Computed values

Within RPBE//rev-vdW-DF2, the reaction TiCpCl3(g) + SiCl4(g) + 4 H2(g) → TiSi(s) + CpH(g) + 7 HCl(g) (remark: this method missed its lab check, putting depositions too far uphill) is found to have an electronic reaction energy of 5.67 eV, a reaction free energy with each gas at 1 bar (200 °C) of 4.15 eV, a reaction free energy with each gas at 1 bar (300 °C) of 3.83 eV and a reaction free energy with each gas at 1 bar (400 °C) of 3.51 eV.

Within rev-vdW-DF2, the reaction Co(EtCp)2(g) + 28/3 O3(g) → Co(s) + 14 CO2(g) + 9 H2(g) (remark: this method missed its lab check, putting depositions too far uphill) is found to have an electronic reaction energy of -66.93 eV, a reaction free energy with each gas at 1 bar (200 °C) of -75.62 eV, a reaction free energy with each gas at 1 bar (300 °C) of -77.19 eV and a reaction free energy with each gas at 1 bar (400 °C) of -78.76 eV.

the reaction Co(iPr-dad)2(g) + 2 SiH4(g) → CoSi2(s) + 4 CH3CCH(g) + 4 HCN(g) + 10 H2(g) (iPr-dad: 1,4-diisopropyl-1,4-diazabutadiene) was studied in RPBE//rev-vdW-DF2 (remark: this method missed its lab check, putting depositions too far uphill), where its electronic reaction energy equals 11.80 eV, its reaction free energy with each gas at 1 bar (200 °C) equals -0.75 eV, its reaction free energy with each gas at 1 bar (300 °C) equals -2.93 eV and its reaction free energy with each gas at 1 bar (400 °C) equals -5.13 eV.

Within optB88-vdW//rev-vdW-DF2, the reaction Ti(N(CH3)2)2Cl2(g) + 3 SiH3Cl(g) → TiSi2(s) + 2 CH3NCH2(g) + SiCl2(g) + 4 H2(g) + 3 HCl(g) (remark: this method missed its lab check, putting depositions too far uphill) is found to have an electronic reaction energy of 6.77 eV, a reaction free energy with each gas at 1 bar (200 °C) of 2.70 eV, a reaction free energy with each gas at 1 bar (300 °C) of 1.97 eV and a reaction free energy with each gas at 1 bar (400 °C) of 1.23 eV.

the reaction Cu(hfac)2(g) + SiH4(g) → Cu(s) + SiH3OC(CF3)(CHC(CF3)(O))(g) + Hhfac(g) (Hhfac: hexafluoroacetylacetone (enol), hfac: hexafluoroacetylacetonate) was studied in rev-vdW-DF2 (remark: this method missed its lab check, putting depositions too far uphill), where its electronic reaction energy equals -1.28 eV, its reaction free energy with each gas at 1 bar (200 °C) equals -1.43 eV, its reaction free energy with each gas at 1 bar (300 °C) equals -1.48 eV and its reaction free energy with each gas at 1 bar (400 °C) equals -1.53 eV.

Within optB88-vdW//rev-vdW-DF2, the reaction Pt(CH3)3Cp(g) + 2 HCHO(g) → Pt(s) + 4 C2H2(g) + 2 CO(g) + 5 H2(g) (remark: this method missed its lab check, putting depositions too far uphill) is found to have an electronic reaction energy of 9.16 eV, a reaction free energy with each gas at 1 bar (200 °C) of 2.74 eV, a reaction free energy with each gas at 1 bar (300 °C) of 1.65 eV and a reaction free energy with each gas at 1 bar (400 °C) of 0.56 eV.

the reaction Rh(EtCp)(cod)(g) + 9/2 CH3OH(g) → Rh(s) + 15/2 C2H4(g) + 9/2 HCHO(g) (cod: 1,5-cyclooctadiene) was studied in rev-vdW-DF2 (remark: this method missed its lab check, putting depositions too far uphill), where its electronic reaction energy equals 7.89 eV, its reaction free energy with each gas at 1 bar (200 °C) equals 1.71 eV, its reaction free energy with each gas at 1 bar (300 °C) equals 0.60 eV and its reaction free energy with each gas at 1 bar (400 °C) equals -0.49 eV.

the net reaction W(CO)₆(g) + 3O₂(g) = W(s) + 6CO₂(g) was studied in rev-vdW-DF2 (remark: this method missed its lab check, putting depositions too far uphill), where its electronic reaction energy equals -14.20 eV, its reaction free energy with each gas at 1 bar (200 °C) equals -14.88 eV, its reaction free energy with each gas at 1 bar (300 °C) equals -15.05 eV and its reaction free energy with each gas at 1 bar (400 °C) equals -15.21 eV.

the reaction Ru(Me-amd)2(CO)2(g) + 5 O2(g) → Ru(s) + 6 CO2(g) + 4 HCN(g) + 7 H2(g) (Me-amd: N,N'-dimethylacetamidinate) was studied in r2SCAN+rVV10//rev-vdW-DF2 (remark: this method missed its lab check, putting depositions too far uphill), where its electronic reaction energy equals -11.47 eV, its reaction free energy with each gas at 1 bar (200 °C) equals -19.79 eV, its reaction free energy with each gas at 1 bar (300 °C) equals -21.19 eV and its reaction free energy with each gas at 1 bar (400 °C) equals -22.61 eV.

Within optB88-vdW//rev-vdW-DF2, the formation of solid Ti₅Si₃ via 5 Ti(N(CH₃)₂)4(g) + 3 SiCl₄(g) → Ti₅Si₃(s) + 20 CH₃NCH₂(g) + 4 H₂(g) + 12 HCl(g) (remark: this method missed its lab check, putting depositions too far uphill) is found to have an electronic reaction energy of 37.17 eV, a reaction free energy with each gas at 1 bar (200 °C) of 14.51 eV, a reaction free energy with each gas at 1 bar (300 °C) of 10.49 eV and a reaction free energy with each gas at 1 bar (400 °C) of 6.44 eV.

the reaction Ta(N(CH3)2)5(g) + 3 N2H4(g) → TaN(s) + 10 HCN(g) + 16 H2(g) was studied in r2SCAN+rVV10//rev-vdW-DF2 (remark: this method missed its lab check, putting depositions too far uphill), where its electronic reaction energy equals 18.22 eV, its reaction free energy with each gas at 1 bar (200 °C) equals -0.29 eV, its reaction free energy with each gas at 1 bar (300 °C) equals -3.29 eV and its reaction free energy with each gas at 1 bar (400 °C) equals -6.33 eV.

Within r2SCAN+rVV10//rev-vdW-DF2, the reaction Al(C2H5)3(g) + 1/2 [NiCl2]2(g) → Ni(s) + Al(C2H5)Cl2(g) + C2H4(g) + C2H6(g) (remark: this method missed its lab check, putting depositions too far uphill) is found to have an electronic reaction energy of -2.64 eV, a reaction free energy with each gas at 1 bar (200 °C) of -3.47 eV, a reaction free energy with each gas at 1 bar (300 °C) of -3.63 eV and a reaction free energy with each gas at 1 bar (400 °C) of -3.79 eV.

the reaction Mo(acac)3(g) + 3 BH3(g) → Mo(s) + 3 BH2OC(CH3)(CHC(CH3)(O))(g) + 3/2 H2(g) (acac: acetylacetonate) was studied in rev-vdW-DF2 (remark: this method missed its lab check, putting depositions too far uphill), where its electronic reaction energy equals -4.88 eV, its reaction free energy with each gas at 1 bar (200 °C) equals -4.98 eV, its reaction free energy with each gas at 1 bar (300 °C) equals -5.02 eV and its reaction free energy with each gas at 1 bar (400 °C) equals -5.05 eV.